Computed values

GGA-PBEsol predicts that CaCu6Si2 (P4/mmm) has a DOS within ~0.4 eV of EF of 0.302 states/eV per atom. r²SCAN+rVV10 gives the neutral V_Cu defect (site 2 of 3) in RhPd4Cu5 (#123) (40 atoms per supercell) a DOS within ~0.4 eV of EF of 0.888 states/eV per atom, a spin polarisation in the vicinity of the Fermi level of -23.16 %, a total spin magnetic moment of the cell of 6.481 μB and a largest local magnetic moment (spin contribution) of 1.074 μB. r²SCAN predicts that Zr3CuAl3Ge2 (P-62m) has a DOS within ~0.4 eV of EF of 0.332 states/eV per atom. r²SCAN gives In6Se3S5 (Cm) a DOS within ~0.4 eV of EF of 0.314 states/eV per atom, a shear modulus (VRH average) of 9.30 GPa, a VRH Young's modulus of 26.38 GPa, a mixing enthalpy with respect to Fd-3m In3S4 and Fd-3m In3Se4 of 5.252 meV/atom, a ν (Hill average) of 0.419 and a longitudinal acoustic velocity (polycrystalline average) of 3.618 km s⁻¹. GGA-PBEsol predicts that the Mg_Mn defect in NbVMn2 (#123) (Mg doping level: 25%) has a DOS within ~0.4 eV of EF of 0.797 states/eV per atom. OFR2 gives NbPd2 (#71) a DOS within ~0.4 eV of EF of 0.635 states/eV per atom. r²SCAN+SOC gives Sb substituting for Bi in Sc4BBi2 (I4/mmm) (1 in 10) a DOS within ~0.4 eV of EF of 0.598 states/eV per atom. LDA predicts that Ta7MoSi4 (#71) (close dopant pair) has a DOS within ~0.4 eV of EF of 0.650 states/eV per atom.